Calculated properties

HSE06 hybrid DFT predicts that RuAl₅ [P4/mmm] (remark: doubtful: it includes the strain energy of another functional's geometry) has a formation energy of -0.29 eV atom⁻¹.
PET-OMAD-S (machine-learned potential) gives SrAgZn₂Ga [Imm2] a formation energy of -0.28 eV atom⁻¹.
rev-vdW-DF2 predicts that Mo₂S₃Se [P3m1] has a formation energy of -0.95 eV atom⁻¹.
PET-OMat-S (machine-learned potential) predicts that Mg₈SeSTe₆ [Pm] has a formation energy of -0.99 eV atom⁻¹.
r²SCAN-L predicts that AgBi₃O₆ [P2/m] has a formation energy of -1.04 eV atom⁻¹.
r²SCAN+rVV10 predicts that PdFe₈ [I4/mmm] has a formation energy of -0.03 eV atom⁻¹.
r²SCAN-L predicts that SrLa [P3̄m1] has a formation energy of 0.07 eV atom⁻¹.
HSE06 hybrid DFT predicts that Li₅Br₄F [R3̄m] has a formation energy of -1.87 eV atom⁻¹.